First-principles data

Calculations on the hexagonal NiFe (112̄0) surface (space group #187) (d_slab = 8.6 Å) with r2SCAN+rVV10 yield a vacuum work function of 4.29 eV. With DFT (r2SCAN), we obtain for substitutional Pb on the In site (PbIn) in rhombohedral ordered In₀.₅Ga₀.₅S (space group #160) (1 of 7 replaced) (remark: doubtful: it includes the strain energy of another functional's geometry) a ΔE_sub of 1.91 eV. With PET-OMat-S (machine-learned potential), we obtain for IrCoSi2 (space group P21) an enthalpy of formation of -0.57 eV/atom. Calculations on a freestanding sheet of trigonal PbBrI (space group #156) (2-layer slab) with rev-vdW-DF2 (remark: doubtful) yield an electron affinity (EA) of 4.53 eV. Calculations on monoclinic WTeMo₂O₁₂ (space group #8) with DFT (PBEsol) (remark: doubtful) yield a directional harmonic mean hole mass ⟨1/m_h*⟩⁻¹ of 1.600 m₀. Calculations on the (100) surface of MgPbO2 (space group P4/nmm) (8.0 Å film) with LAK yield an IP of 5.04 eV. With PW91, we obtain for substitutional Sn on the P site (SnP) (site 2 of 5) in monoclinic ordered Ga₀.₅Al₀.₅P₀.₆₂₅As₀.₃₇₅ (space group #8) (1 of 10 replaced) (remark: doubtful: the moment doesn't fit the electron count, so bands are partly filled on this k-mesh) a total spin magnetic moment of the cell of 0.556 Bohr magnetons and a largest local spin magnetic moment μ_spin of 0.088 Bohr magnetons. With DFT (PBEsol), we obtain for S substituting for N (site 2 of 6) in InAl2N3 (space group Cm) (1 in 18) a ΔE_sub of 2.77 eV. With DFT (PBE), we obtain for monoclinic ordered In₀.₂₅Ga₀.₅Al₀.₂₅P₀.₅As₀.₅ (space group #6) a volume per atom of 23.5 Å3/atom. With DFT (PBEsol), we obtain for the (010) surface of NiAl3 (space group P21/m) (8.6 Å film) a γ_surf of 1.30 J m⁻². With hybrid DFT (HSE06), we obtain for CdTe a calculated minimum direct band gap of 1.364 eV. Experiment gives CdTe (F-43m) a band gap of 1.45 eV (298 K). Calculations on Li substituting for Mg in eta-MgZn2 (space group P63/mmc) (25% Li) with DFT (r2SCAN) yield a N(E) within ~0.4 eV of E_F of 0.257 states/eV per atom.